First-principles data

LDA predicts that N3 W1 Y1(010) surface in Pmc2_1 (5.9 Å thick layer) has an ionization potential of 5.62 eV. r2SCAN gives the (110) surface of Pt3AuZn2 in P4/mmm (10.1 Å film) an average nearest-neighbor distance ⟨d_NN⟩ of 2.637 Å, a separation of the film's two opposite outermost atomic planes of 8.225 Å and a smallest interatomic separation of 2.547 Å. PBEsol predicts that a neutral K vacancy (4-fold site) in K3NiO2 in P41212 (24-atom cell) has a calculated energy of the lowest unoccupied state relative to the highest occupied state of 0.000 eV. PBEsol gives Ni substituting for Co (site 2 of 2) in MnFeCo2 in I-4m2 (6.25% Ni) (remark: doubtful) a lattice parameter a of 3.471 Å, a cell parameter along the c axis of 6.967 Å, a mean dopant–neighbour distance over the 12 closest atoms of 2.466 Å and a per-atom volume change ΔV/V_0 of 0.156 %. r2SCAN predicts that Sb_Te in Ac1 Cs1 Te2 in R-3m (Sb doping level: 12.5%) (remark: doubtful: the cells may be in different spin or electronic states, so their differences needn't come from the stated change) has a mean dopant–neighbour distance over the 3 closest atoms of 3.395 Å. r2SCAN gives a neutral Se-on-Pt antisite (next to 6 S) in PtSSe in P3m1 (36-atom cell, from the pure elements) (remark: doubtful: it includes the strain energy of another functional's geometry) a formation energy E_f of 2.60 eV. r²SCAN+SOC predicts that N3 Nb1 Zr3(001) surface in Cmcm (9.2 Å thick layer) has a vacuum work function of 2.97 eV. HSE06 gives As substituting for Se in Hg3ZnS2Se2 in Pmm2 (1 in 8) a calculated widest DOS gap near the Fermi level E_F of 0.356 eV and a calculated energy of the lowest unoccupied state relative to the highest occupied state of 0.000 eV. GAM predicts that Cu1 Sc1 Y1(101) surface in P4/nmm (11.1 Å thick layer) (remark: doubtful: it includes the strain energy of another functional's geometry) has a specific surface energy of 1.51 J m-2. r2SCAN predicts that La_Y (8-fold site) in Ge3 Y5 in P6_3/mcm (1-in-20 replacement) has a substitution energy of 0.45 eV. PBEsol predicts that As_Ge (site 2 of 4) in Ge4 Sn3 in R-3m (1-in-24 replacement) (remark: doubtful: it relaxed to a cell whose proportions differ from the given one's by over 8%) has a density of states N(E) averaged over approximately E_F ± 0.4 eV of 0.149 states/eV per atom. rMS-RPBEl gives Lu_Ti (11-fold site) in Sn1 Ti2 in P6_3/mmc (Lu doping level: 8.33%) (remark: doubtful: the average over energy may be far from the value at the Fermi level itself, and can even change the other way) a density of states N(E) averaged over approximately E_F ± 0.4 eV of 0.925 states/eV per atom.